Calculated properties

With r2SCAN+rVV10, we obtain for Lu-doped polar orthorhombic Hf<sub>0.5</sub>Zr<sub>0.5</sub>O<sub>2</sub> (Pca2₁) with Lu on 6.25% of cation sites and charge-compensating vacancies on 1.56% of O sites (cell relaxed to zero stress, single Hf<sub>15</sub>Zr<sub>15</sub>Lu<sub>2</sub>O<sub>63</sub> SQS, lowest-energy polarization inversion path found with no imposed uniformity, 32 f.u.) (remark: not checked against measurements) a polarisation switching barrier of 41.3 meV per formula unit.
With HSE06 on r2SCAN geometries, we obtain for a Ga atom (neighbours O at 1.89, 1.90, 1.96 and 2.30 Å; nearest metal Zn at 2.78 Å; 1.51 Å from the defect) with the most spin in its sphere at an O vacancy (charge +1; the missing O was bonded to 1 Ga and 2 Zn; nearest metals Ga at 1.5 Å, Zn at 2.0 Å, Zn at 2.0 Å, Ga at 2.9 Å and Ga at 3.0 Å) in InGaZnO<sub>4</sub> (amorphous, quench rate = 3 K/ps) (remark: not checked against measurements; a learned potential made the glass; this method's Ga and In couplings were 30 to 70% too small in two measured radicals; the isotropic part lacks core polarization; this form is never the stable one in HSE06) a Fermi contact term of the ⁶⁹Ga nucleus of 2028 MHz, a principal ⁶⁹Ga hyperfine coupling constant of smallest magnitude of 1960 MHz, a ⁶⁹Ga hyperfine coupling A<sub>yy</sub> (intermediate-magnitude principal value) of 1964 MHz and a ⁶⁹Ga hyperfine principal value (largest in magnitude) of 2159 MHz.
With r2SCAN-D4/SMD//B3LYP-D4, we obtain for the aqueous oxidation of the Si-P bond of SiH2(OH)-PH2 (a cluster model of phosphorus-doped silicon) by peracetic acid (stepwise oxidation mechanism, 3 additional explicit waters, etchant concentration 1 mol/L) (remark: this method missed its lab check) a Gibbs energy of the Si–O bond-forming transition state TS4 referenced to infinitely separated reactants at 25 °C of -284.2 kJ mol⁻¹, a Gibbs energy of the fourth intermediate relative to the separated reactants (adduct after the oxidant has split, 25 °C) of -308.9 kJ/mol and a Gibbs energy ΔG of the post-reactive complex relative to the reactants at infinite separation (25 °C) of -400.0 kJ mol⁻¹.
Calculations on the reaction Mo(N(CH3)2)4* + O* → Mo(CH3NCH2)(N(CH3)2)3* + OH* on Mo(110) precovered with 9.1 O per nm² (1.75 nm² cell) with harmonic transition-state theory on RPBE//rev-vdW-DF2 (remark: may be too fast, as any rise to the separated fragments isn't counted) yield a log10 of the forward rate constant in site⁻¹ s⁻¹ at 200 °C and unit coverages of 0.1, a log10 of the forward rate constant in site⁻¹ s⁻¹ at 300 °C and unit coverages of 2.3 and a log10 of the forward rate constant in site⁻¹ s⁻¹ at 400 °C and unit coverages of 3.9.